Calculated properties

Ge-doped antipolar orthorhombic Pbca Hf$_{0.5}$Zr$_{0.5}$O$_2$ with 6.25% of the cation sites occupied by Ge, coherent with the (111) plane of the polar phase at -2% biaxial strain, in its own most stable orientation, one SQS supercell (Hf$_{15}$Zr$_{15}$Ge$_2$O$_{64}$) | DFT (r2SCAN) (remark: not checked against measurements) | computed energy band gap (counting any defect levels) 4.06 eV
wz-ZnO with Si and compensating vacancies on 4.17% and 4.17% of the cation lattice sites, respectively, cell and ions relaxed to zero stress, single Zn$_{44}$Si$_2$O$_{48}$ SQS cell | r2SCAN+rVV10 (remark: the same calculation in HSE06 missed its lab check) | computed energy band gap (counting any defect levels) 1.16 eV
Ruddlesden-Popper Sr2TiO4 with 2 Zr for Ti in 4 formula units, lowest arrangement found, stress-free, space group P21/c | DFT (LDA) (remark: not checked against measurements) | computed energy band gap 2.58 eV
tetragonal (P42/nmc) HfO$_2$:Er with Er at a cation-site fraction of 12.5% and compensating V_O at an O-site fraction of 3.12%, cell and ions relaxed to zero stress, single Hf$_{28}$Er$_4$O$_{62}$ SQS cell | DFT (r2SCAN) (remark: not checked against measurements; the tetragonal cell is distorted, and is tetragonal only on average; 4f levels left out) | computed energy band gap (counting any defect levels) 4.89 eV
Pca21-phase HfO$_2$ with Zr on 25% of cation sites, the Zr dopants taking adjacent cation planes normal to the polar phase's c axis in succession, zero stress, Hf$_{24}$Zr$_8$O$_{64}$ supercell, homogeneous polarization switching via the tetragonal phase | HSE06 on r2SCAN+rVV10 geometries | computed energy band gap (at the transition state) 6.19 eV
polar o-Hf$_{0.5}$Zr$_{0.5}$O$_2$ with 6.25% of the cations replaced by La and 1.56% of the O sites left vacant as compensation, biaxially strained (-1%) (001) film, single Hf$_{15}$Zr$_{15}$La$_2$O$_{63}$ SQS, coherent polarization reversal, O-crossing path through Pbcm (cation planes traversed) | HSE06 on r2SCAN+rVV10 geometries | computed energy band gap (at the transition state) 5.07 eV
polar o-ZrO$_2$ with 3.12% of the cations replaced by Mg and 1.56% of the O sites left vacant as compensation, coherent with the (111) plane of the polar phase at -3% biaxial strain, in its own most stable orientation, one SQS supercell (Zr$_{31}$MgO$_{63}$) | DFT (LDA) (remark: not checked against measurements) | computed energy band gap (counting any defect levels) 3.59 eV
tetragonal (P42/nmc) ZrO$_2$:La with La at a cation-site fraction of 6.25% and compensating V_O at an O-site fraction of 1.56%, coherent with the (111) plane of the polar phase at -1% biaxial strain, in its own most stable orientation, one SQS supercell (Zr$_{30}$La$_2$O$_{63}$) | HSE06 on r2SCAN+rVV10 geometries (remark: not checked against measurements) | computed energy band gap (counting any defect levels) 5.48 eV
O-deficient, Ca-doped monoclinic HfO$_2$ (P21/c), 6.25% of cation sites holding Ca and 3.12% of O sites empty for charge neutrality, coherent with the (001) plane of the polar phase at +2% biaxial strain, in its own most stable orientation, one SQS supercell (Hf$_{30}$Ca$_2$O$_{62}$) | HSE06 on r2SCAN+rVV10 geometries (remark: not checked against measurements) | computed energy band gap (counting any defect levels) 5.13 eV
(Gd, Nb):HfO$_2$, antipolar orthorhombic Pbca, Gd/(all cations) = 12.5%, Nb/(all cations) = 12.5%, cell and ions relaxed to zero stress, single Hf$_{24}$Gd$_4$Nb$_4$O$_{64}$ SQS cell | DFT-PBEsol (remark: not checked against measurements; 4f levels left out) | computed energy band gap (counting any defect levels) 2.87 eV
O-substituted wurtzite Al$_{0.75}$Sc$_{0.25}$N (anion-site fraction 6.25%) with compensating cation vacancies (cation-site fraction 2.08%), (0001) film, ε$_{xx}$ = ε$_{yy}$ = 0%, single SQS cell (Al$_{35}$Sc$_{12}$N$_{45}$O$_3$) | HSE06 on r2SCAN+rVV10 geometries (remark: this method missed its lab check) | computed energy band gap (counting any defect levels) 4.62 eV
boron-doped wurtzite Al$_{0.67}$Sc$_{0.33}$N (8.33% of cation sites), no applied stress, one quasirandom Al$_{28}$Sc$_{16}$B$_4$N$_{48}$ supercell, single-domain homogeneous reversal by way of the h-BN-type structure | HSE06 on r2SCAN+rVV10 geometries | computed energy band gap (at the transition state) 2.81 eV
polar o-HfO$_2$ with 18.8% of the cations replaced by Ga and 4.69% of the O sites left vacant as compensation, cell and ions relaxed to zero stress, single Hf$_{26}$Ga$_6$O$_{61}$ SQS cell | DFT-PBEsol (remark: not checked against measurements) | computed energy band gap (counting any defect levels) 3.64 eV
a bilayer of H-WSTe (S-W-Te from the bottom) on MoSe2 in AbA CaC stacking, sites lettered from the bottom, anions in capitals, strained to a common lattice | DFT (LDA) (remark: not checked against measurements) | computed energy band gap 0.47 eV
wurtzite Al$_{0.75}$Sc$_{0.25}$N in which Zn replaces 18.8% of the cations and 6.25% of the N sites are left vacant for charge compensation, cell and ions relaxed to zero stress, single Al$_{27}$Sc$_{12}$Zn$_9$N$_{45}$ SQS cell | HSE06 on r2SCAN+rVV10 geometries (remark: this method missed its lab check) | computed energy band gap (counting any defect levels) 2.22 eV
polar orthorhombic (Pca21) HfO2 with V on 12.5% of the cation sites and N on 6.25% of the anion sites, stress-free, one quasi-random Hf28V4O60N4 cell, uniform polarization reversal through the tetragonal structure | HSE06 on r2SCAN+rVV10 geometries (remark: the tetragonal structure is distorted) | computed energy band gap (at the transition state) 3.34 eV
indium-doped wurtzite GaN (33.3% of cation sites), (0001) epitaxial film, biaxial strain of +1%, alloy modelled by one Ga$_{32}$In$_{16}$N$_{48}$ SQS, spatially uniform P reversal passing through hexagonal BN-like layers | HSE06 on r2SCAN+rVV10 geometries | computed energy band gap (at the transition state) 2.29 eV
Ruddlesden-Popper form of Ca$_3$Ti$_2$O$_7$, (001) film at +2% biaxial strain, space group Cmc21 | r2SCAN+rVV10 (remark: not checked against measurements) | computed energy band gap 2.95 eV
rock salt GaN with Ca on 25% of the cation sites and Hf on 25% of the cation sites, stress-free, one quasi-random Ga24Ca12Hf12N48 cell | HSE06 on r2SCAN+rVV10 geometries (remark: this method missed its lab check) | computed energy band gap (counting any defect levels) 2.87 eV
ZB ZnO containing 33.3% beryllium (cation basis), cell and ions relaxed to zero stress, single Zn$_{32}$Be$_{16}$O$_{48}$ SQS cell | DFT (LDA) (remark: the same calculation in HSE06 missed its lab check) | computed energy band gap (counting any defect levels) 1.87 eV
wurtzite-structure GaN containing 16.7 at.% calcium and 16.7 at.% silicon relative to total cations, cell and ions relaxed to zero stress, single Ga$_{32}$Ca$_8$Si$_8$N$_{48}$ SQS cell | HSE06 on r2SCAN+rVV10 geometries (remark: this method missed its lab check) | computed energy band gap (counting any defect levels) 2.65 eV
La/Ta co-doped tetragonal HfO$_2$ (P42/nmc) with 12.5% La and 12.5% Ta on the cation sites, cell and ions relaxed to zero stress, single Hf$_{24}$La$_4$Ta$_4$O$_{64}$ SQS cell | HSE06 on r2SCAN+rVV10 geometries (remark: not checked against measurements; the tetragonal cell is distorted, and is tetragonal only on average) | computed energy band gap (counting any defect levels) 5.34 eV
V-doped polar orthorhombic (Pca2_1) ZrO$_2$ with V on 12.5% of the cation sites and compensating vacancies on 3.12% of the cation sites, zero stress, single Zr$_{27}$V$_4$O$_{64}$ SQS, homogeneous polarization switching via Pbcm, O ions crossing the cation planes | HSE06 on r2SCAN+rVV10 geometries | computed energy band gap (at the transition state) 3.01 eV
baddeleyite-type (P21/c) ZrO$_2$ with Sc substituting 6.25% of the cations, dopant-compensating vacancies on 1.56% of the O sites and additional uncompensated vacancies on 1.56% of the O sites, cell and ions relaxed to zero stress, single Zr$_{30}$Sc$_2$O$_{62}$ SQS cell | DFT-PBEsol (remark: not checked against measurements) | computed energy band gap (counting any defect levels) 1.35 eV